Simulation summary

Cr2AsBr (space group P3m1), under 4 GPa / rVV10 / lattice constant a 3.623 Å / lattice parameter c 6.825 Å / density ρ 5.539 g/cm³ / ⟨d_NN⟩ 2.461 Å / mean bond length between the Cr site and its 7 nearest neighbours 2.478 Å
Hf2Co2Sn (space group P4/mbm) / PBE / lattice constant a 7.147 Å / lattice parameter c 3.270 Å
Zn3P2 (zinc phosphide) (space group Pn-3m), under 4 GPa / PBE / lattice constant a 5.614 Å / density ρ 4.845 g/cm³ / ⟨d_NN⟩ 2.431 Å [measured: Zn3P2 (tetragonal, P42/nmc) at ambient pressure: density = 4.54 g/cm³ (X-ray)]
La3Mn4Pb4 (space group I-42m) / PBE / lattice constant a 8.217 Å / lattice parameter c 8.187 Å
Li2Au (space group I4/mcm) / LDA / lattice constant a 6.117 Å / lattice parameter c 5.354 Å / density ρ 6.991 g/cm³ / ⟨d_NN⟩ 2.631 Å
SnGe9Si2 (space group P3m1), biaxially strained by -2.4% in the (0001) plane / PBEsol / lattice constant a 3.924 Å / lattice parameter c 20.22 Å / density ρ 5.103 g/cm³ / ⟨d_NN⟩ 2.428 Å / distance from germanium to the closest atom in its first coordination shell 2.401 Å / first-shell Ge bond distance (max.) 2.636 Å
Ba2Mn3Ir (space group Ama2) / PBE / lattice constant a 8.822 Å / unit-cell parameter b 10.79 Å / lattice parameter c 6.074 Å
W2Ti2SeSTe6 (space group Pm), biaxially strained by +0.75% in the (001) plane / rev-vdW-DF2 / lattice constant a 6.157 Å / unit-cell parameter b 3.545 Å / lattice parameter c 13.80 Å / density ρ 7.392 g/cm³ / ⟨d_NN⟩ 2.619 Å / distance from tellurium to the closest atom in its first coordination shell 2.737 Å
CdHgS2 (space group P3m1), -2% uniaxial deformation along [0001] / PBEsol / lattice constant a 4.177 Å / lattice parameter c 6.615 Å / density ρ 6.265 g/cm³ / ⟨d_NN⟩ 2.529 Å / distance from mercury to the closest atom in its first coordination shell 2.538 Å / first-shell Hg bond distance (max.) 2.549 Å
Al2PAs (space group Pmn2_1), biaxially strained by -0.8% in the (001) plane / PBEsol / lattice constant a 3.903 Å / unit-cell parameter b 6.760 Å / lattice parameter c 6.485 Å / density ρ 3.103 g/cm³ / ⟨d_NN⟩ 2.379 Å / distance from aluminum to the closest atom in its first coordination shell 2.358 Å
BeSiN2 (beryllium silicon nitride) (space group P-6m2) / PBEsol / lattice constant a 2.917 Å / lattice parameter c 5.126 Å / density ρ 2.863 g/cm³ / ⟨d_NN⟩ 1.684 Å [measured: BeSiN2 (wurtzite, P63mc): density = 3.24 g/cm³ (X-ray density)]
α-germanium telluride / PBEsol / lattice constant a 4.157 Å / lattice parameter c 10.41 Å / density ρ 6.401 g/cm³ / ⟨d_NN⟩ 2.835 Å [measured: a = 4.156, c = 10.663 Å (rhombohedral, hexagonal axes), density = 6.14 g/cm³]
Mg10GeBi (space group C2), under 3 GPa / PBE / lattice constant a 10.75 Å / unit-cell parameter b 5.370 Å / lattice parameter c 9.364 Å / density ρ 3.384 g/cm³ / ⟨d_NN⟩ 3.025 Å / distance from germanium to the closest atom in its first coordination shell 2.997 Å
Mo4SSe6Te (space group Pm), +3% uniaxial strain along [010] / PBE+D3(BJ) / lattice constant a 5.651 Å / unit-cell parameter b 3.388 Å / lattice parameter c 12.76 Å / density ρ 6.918 g/cm³ / ⟨d_NN⟩ 2.507 Å / distance from sulfur to the closest atom in its first coordination shell 2.392 Å
PbGePAs (space group R3m), under 2 GPa / PBE+D3(BJ) / lattice constant a 3.863 Å / lattice parameter c 25.07 Å / density ρ 5.929 g/cm³ / ⟨d_NN⟩ 2.420 Å / distance from arsenic to the closest atom in its first coordination shell 2.486 Å / first-shell As bond distance (max.) 2.486 Å
Ge2Sn3SiN8 (space group Pm), +0.75% biaxial strain in the (100) plane / r2SCAN / lattice constant a 8.338 Å / unit-cell parameter b 3.240 Å / lattice parameter c 8.499 Å / density ρ 5.354 g/cm³ / ⟨d_NN⟩ 1.865 Å / distance from nitrogen to the closest atom in its first coordination shell 1.730 Å